{"compound": "bare Cu(111)", "system": "SiH2I2 adsorbed, 0.88 nm² cell", "method": "transition-state theory on optB88-vdW//r2SCAN+rVV10", "remark": "not checked against measurements; the adsorbed molecule has a nearly broken bond", "Arrhenius activation energy Ea,des for desorption of the intact molecule, T = 250 °C [eV]": 1.87, "common logarithm of k_des in s⁻¹ for the molecularly adsorbed species leaving intact at 150 °C": -5.7, "common logarithm of k_des in s⁻¹ for the molecularly adsorbed species leaving intact at 250 °C": -1.4, "common logarithm of k_des in s⁻¹ for the molecularly adsorbed species leaving intact at 350 °C": 1.4, "common logarithm of k_des in s⁻¹ for the molecularly adsorbed species leaving intact at 450 °C": 3.5}
{"compound": "amorphous Al2O3 with 7.2 OH per nm²", "system": "bis(tert-butylimido)bis(dimethylamido)molybdenum adsorbed on a full inhibitor layer of acetylacetone (enol) (bound by Hacac + OH* → C5H7O2* + H2O; 3.6 per nm²), less one molecule per cell,, 1.11 nm² cell", "method": "transition-state theory on r2SCAN+rVV10", "remark": "not checked against measurements; crowded by its periodic images; one patch of a glass that a learned potential made; the slab has a lower form; with estimated vibrations", "Arrhenius activation energy Ea,des for desorption of the intact molecule, T = 250 °C [eV]": 0.97, "log10 of the pre-exponential for desorption of the adsorbed molecule without reaction, in s⁻¹, at 250 °C": 19.7, "common logarithm of k_des in s⁻¹ for the molecularly adsorbed species leaving intact at 150 °C": 8.1, "common logarithm of k_des in s⁻¹ for the molecularly adsorbed species leaving intact at 250 °C": 10.4, "common logarithm of k_des in s⁻¹ for the molecularly adsorbed species leaving intact at 350 °C": 11.8}
{"compound": "TiN(111) + 1 ML O (next-layer N sites) + 1/3 ML H (on O)", "system": "acetic acid adsorbed, 0.93 nm² periodic slab model", "method": "transition-state theory on r2SCAN+rVV10", "remark": "not checked against measurements", "Arrhenius activation energy Ea,des for desorption of the intact molecule, T = 250 °C [eV]": 0.90, "log10 of the pre-exponential for desorption of the adsorbed molecule without reaction, in s⁻¹, at 250 °C": 17.2, "common logarithm of k_des in s⁻¹ for the molecularly adsorbed species leaving intact at 150 °C": 6.5, "common logarithm of k_des in s⁻¹ for the molecularly adsorbed species leaving intact at 250 °C": 8.6, "common logarithm of k_des in s⁻¹ for the molecularly adsorbed species leaving intact at 350 °C": 10.0, "common logarithm of k_des in s⁻¹ for the molecularly adsorbed species leaving intact at 450 °C": 10.9}
{"compound": "methylated amorphous SiO2 (a model of SiOCH), with 2.8 Si-CH3 and 1.4 OH per nm²", "system": "dicarbonyl(cyclopentadienyl)cobalt adsorbed, 1.45 nm² cell", "method": "transition-state theory on ωB97M-V//r2SCAN+rVV10", "remark": "not checked against measurements; one patch of a glass that a learned potential made; the slab may have a lower form", "Arrhenius activation energy Ea,des for desorption of the intact molecule, T = 250 °C [eV]": 0.69, "common logarithm of k_des in s⁻¹ for the molecularly adsorbed species leaving intact at 150 °C": 9.3, "common logarithm of k_des in s⁻¹ for the molecularly adsorbed species leaving intact at 250 °C": 10.9, "common logarithm of k_des in s⁻¹ for the molecularly adsorbed species leaving intact at 350 °C": 11.9, "common logarithm of k_des in s⁻¹ for the molecularly adsorbed species leaving intact at 450 °C": 12.7}
{"compound": "bare Ru(0001)", "system": "pentakis(dimethylamido)tantalum adsorbed on a full inhibitor layer of aniline (bound by aniline → C6H6N* + ½ H2; 1.9 per nm²), 1.57 nm² cell", "method": "transition-state theory on rev-vdW-DF2//r2SCAN+rVV10", "remark": "not checked against measurements; with estimated vibrations", "Arrhenius activation energy Ea,des for desorption of the intact molecule, T = 250 °C [eV]": 0.80, "common logarithm of k_des in s⁻¹ for the molecularly adsorbed species leaving intact at 150 °C": 10.1, "common logarithm of k_des in s⁻¹ for the molecularly adsorbed species leaving intact at 250 °C": 11.9}
{"compound": "amorphous Si₃N₄ film surface with NH₂ and NH site densities of 4.3 and 4.3 nm⁻², respectively", "system": "methanethiol adsorbed, 1.16 nm² periodic slab model", "method": "transition-state theory on ωB97M-V//r2SCAN+rVV10", "remark": "not checked against measurements; one patch of a glass that a learned potential made; the slab has a lower form", "Arrhenius activation energy Ea,des for desorption of the intact molecule, T = 250 °C [eV]": 0.47, "common logarithm of k_des in s⁻¹ for the molecularly adsorbed species leaving intact at 150 °C": 10.3, "common logarithm of k_des in s⁻¹ for the molecularly adsorbed species leaving intact at 250 °C": 11.4, "common logarithm of k_des in s⁻¹ for the molecularly adsorbed species leaving intact at 350 °C": 12.1, "common logarithm of k_des in s⁻¹ for the molecularly adsorbed species leaving intact at 450 °C": 12.6}
{"compound": "bare (110) face of tungsten", "system": "(cyclopentadienyl)tris(dimethylamido)hafnium adsorbed on a full inhibitor layer of butyl(dimethylamino)dimethylsilane (bound by SiMe2(nBu)(NMe2) → SiC8H20N* + ½ H2; 2.0 per nm²), 1.48 nm² periodic slab model", "method": "transition-state theory on optB88-vdW//r2SCAN+rVV10", "remark": "not checked against measurements; with estimated vibrations", "Arrhenius activation energy Ea,des for desorption of the intact molecule, T = 250 °C [eV]": 1.11, "common logarithm of k_des in s⁻¹ for the molecularly adsorbed species leaving intact at 150 °C": 5.8, "common logarithm of k_des in s⁻¹ for the molecularly adsorbed species leaving intact at 250 °C": 8.4, "common logarithm of k_des in s⁻¹ for the molecularly adsorbed species leaving intact at 350 °C": 10.1}
{"compound": "non-crystalline HfO₂ with 6.7 surface OH groups per square nanometer", "system": "ethanethiol adsorbed, 1.19 nm² periodic slab model", "method": "transition-state theory on rev-vdW-DF2//r2SCAN+rVV10", "remark": "not checked against measurements; one patch of a glass that a learned potential made", "Arrhenius activation energy Ea,des for desorption of the intact molecule, T = 250 °C [eV]": 0.70, "common logarithm of k_des in s⁻¹ for the molecularly adsorbed species leaving intact at 150 °C": 8.6, "common logarithm of k_des in s⁻¹ for the molecularly adsorbed species leaving intact at 250 °C": 10.2, "common logarithm of k_des in s⁻¹ for the molecularly adsorbed species leaving intact at 350 °C": 11.2, "common logarithm of k_des in s⁻¹ for the molecularly adsorbed species leaving intact at 450 °C": 12.0}
{"compound": "bare (110) face of molybdenum", "system": "(1-ethyl-1,4-cyclohexadiene)(ethylbenzene)ruthenium adsorbed, 1.12 nm² periodic slab model", "method": "transition-state theory on optB88-vdW//r2SCAN+rVV10", "remark": "not checked against measurements; crowded by its periodic images; the adsorbed molecule has a nearly broken bond", "Arrhenius activation energy Ea,des for desorption of the intact molecule, T = 250 °C [eV]": 4.16, "common logarithm of k_des in s⁻¹ for the molecularly adsorbed species leaving intact at 150 °C": -31.1, "common logarithm of k_des in s⁻¹ for the molecularly adsorbed species leaving intact at 250 °C": -21.6, "common logarithm of k_des in s⁻¹ for the molecularly adsorbed species leaving intact at 350 °C": -15.2, "common logarithm of k_des in s⁻¹ for the molecularly adsorbed species leaving intact at 450 °C": -10.6}